{"formula": "lone Hf adatom on stepped Ru(0001) at the B step (triangular microfacet)", "xc": "GGA-PBEsol", "distance to the nearest Ru atom at the step's foot [Å]": 2.54, "Bader atomic charge at the step foot [e]": 1.19, "absolute value of the Hirshfeld magnetic moment at the step's foot [μB]": 0.00}
{"formula": "isolated Co adatom on one Ru layer pseudomorphic with Mo(110)", "xc": "r2SCAN+rVV10", "remark": "the adatom is partly embedded, or the surface buckles under it; probably depends on the cell's size; the added element's arrangement is assumed", "adatom–Ru bond length (shortest) at the most stable site [Å]": 2.37, "had at the global-minimum site (zero at the clean surface's outermost atom) [Å]": 1.20, "Bader partial charge at the energetically preferred site [e]": 0.11, "magnitude of the adatom's Hirshfeld magnetic moment (spin only) at the lowest-energy site [μB]": 2.15}
{"formula": "single antimony adatom on a bare RuAl(110) surface", "xc": "rev-vdW-DF2", "d_min(adatom–Ru) at the saddle point of the lowest-energy hopping path [Å]": 2.57, "vertical distance above the clean surface's outermost atom at the saddle of the minimum-barrier hop [Å]": 2.13, "q_Bader(TS), lowest-barrier hop [e]": -0.21, "size of the adatom's Hirshfeld spin moment at the activated state of the easiest hop [μB]": 0.00}